* Ba2In3Ga4Sn (P-4m2, tetragonal), point defect Ga_i×, 30-atom cell: GGA-PBEsol DOS near EF (about ±0.4 eV) 0.338 states/eV per atom